Computed values

formula & system & functional & remark & SAM formation energy per molecule vs the unfunctionalized surface and gas-phase precursor (negative if exothermic) [eV] \\
\hline
bare rutile TiO2(110) & ordered monolayer of the thiol C7H8S (R-SH → RS* + H*, R = benzyl, H* on a surface anion), 5.23 molecules per nm², 2 per cell & r2SCAN+rVV10 on rev-vdW-DF2 geometries & not checked against measurements; sensitive to the slab's thickness; not every molecule is bonded to the surface; protons moved, so the layer isn't quite the equation's product & -1.06 \\